Calculated properties

| Formula | Space group | Case | Theory | Remark | Result | measured |
|---|---|---|---|---|---|---|
| HfO2 | P-3m1 | freestanding sheet, 2 layers | DFT-LDA | - | electron affinity 3.49 eV | HfO2 (phase not stated): electron affinity 2.7 eV |
| wurtzite BP | - | As replacing P, 1 in 18 | GGA-PBE | - | lattice parameter a 3.211 Å; c-axis lattice parameter 5.323 Å; mean dopant-site bond length (CN = 4) 2.051 Å; lattice volume change on a per-atom basis 0.943 % | - |
| (001) rutile MoO2 surface | P42/mnm | 6.7 Å film | LDA (VWN) | doubtful: it includes the strain energy of another functional's geometry | E_surf 1.91 J/m^2 | - |
| MnSe2O6 | P21/c | Sb replacing Se, 12.5% Sb | r²SCAN | - | lattice parameter a 5.101 Å; lattice constant b 6.734 Å; c-axis lattice parameter 8.852 Å; mean dopant-site bond length (CN = 3) 1.935 Å; lattice volume change on a per-atom basis 0.319 % | - |